| crystal | space group | case | observed | functional | theoretical bandgap [eV] |
|---|---|---|---|---|---|
| Ge₆SiO₈ | #216 | - | - | DD-r2SCANH | 4.18 |
| ordered Mo₀.₅W₀.₅V₂ | #216 | - | - | HISS | 0.00 |
| Ge₂Sn₄Se₅Te | #156 | - | - | HSE06 | 0.52 |
| W2Al | P-3m1 | - | - | HSE06 | 0.00 |
| ordered Si₀.₅Ge₀.₅ | #38 | - | Si0.5Ge0.5 (alloy, amorphous): optical gap = 1.43 eV (film, hydrogenated a-Si,Ge:H, about 50 at.% Ge, magnetron sputtered, Tauc plot) | revTPSS | 0.36 |
| RuO2 | Pa-3 | - | RuO2 (phase not stated): band gap = 0 eV (metallic, no gap) | LDA | 0.00 |
| CuAu-ordered GaAlN2 | P-4m2 | +1.12% shear strain between [100] and [001] | - | r2SCAN-L | 3.02 |
| Li₂TeI₆ | #162 | - | - | DD-RSH-CAM | 2.97 |
| CaNiN (calcium nickel nitride) | #131 | - | - | HSE12s | 0.00 |
| K₂RbBiF₆ (potassium rubidium bismuth fluoride) | #146 | +3% biaxial strain in the (11-20) plane, other dimensions held | - | r2SCAN | 5.33 |
| K₃Ag₃AsP | #160 | - | - | TASK | 1.97 |
| Pd-Ag compound PdAg | #59 | - | - | r2SCAN+SOC | 0.00 |